Simulation summary

In4AlN5 (Cm), (010) surface, 5.1 Å film
functional: HSE06
γ$_{surf}$: 1.62 J m⁻²